DFT results

When NaLiCa2Cl6 in R3 (1 + 1 superlattice) is calculated with hybrid DFT (HSE06), the energy of formation is -2.28 eV per atom. When intermetallic Zn<sub>4</sub>Ga<sub>2</sub>MgAl in C2/m, #12 (1 + 1 superlattice) is calculated with DFT (PBEsol), the energy of formation is 0.01 eV per atom. When BaGaSb (barium gallium antimonide) in P3m1, #156 is calculated with hybrid DFT (HSE06), the energy of formation is -0.79 eV per atom. When Ti<sub>4</sub>CO<sub>2</sub>N in P4/mmm, #123 (1 + 1 superlattice) is calculated with SevenNet-0 (machine-learned potential), the energy of formation is -1.89 eV per atom. When YLuNb2O8 in C2 (1 + 1 superlattice) is calculated with DFT-LDA (remark: doubtful: it includes the strain energy of another functional's geometry), the energy of formation is -3.56 eV per atom. We ran hybrid DFT (HSE06) on intermetallic TiNb in Pmmn, #59 (remark: doubtful: it includes the strain energy of another functional's geometry) and found that its energy of formation is 0.10 eV per atom. We ran DFT (PBEsol) on 3R-AgScO<sub>2</sub> and found that its energy of formation is -2.32 eV per atom. We ran rMS-RPBEl on MoSi (molybdenum silicide) in Pnma, #62 (remark: doubtful: it includes the strain energy of another functional's geometry) and found that its energy of formation is -0.20 eV per atom. When Ga<sub>6</sub>N<sub>3</sub>P<sub>2</sub>As in Pm, #6 is calculated with DFT (r2SCAN), the energy of formation is -0.35 eV per atom. When Ti2Ru3Sb2 in R3m is calculated with DFT (r2SCAN), the energy of formation is -0.65 eV per atom. We ran rSCAN on tetragonal SiS2 in I-42d and found that its energy of formation is -0.75 eV per atom. In experiments on SiS2 (Ibam), the formation enthalpy is -250.6 kJ/mol (298 K). When intermetallic Ti<sub>4</sub>In in Immm, #71 is calculated with BLYP (remark: doubtful: it includes the strain energy of another functional's geometry), the energy of formation is 0.00 eV per atom.